compound & symmetry & case & theory & strain energy per atom [meV atom⁻¹] & avg. in-plane stress (+ = tension) [GPa] \\
\hline
α-CsCl & Pm-3m & +0.75% biaxial strain in the (001) plane & CHGNet 0.3.0 (machine-learned potential) & 0.419 & 0.215 \\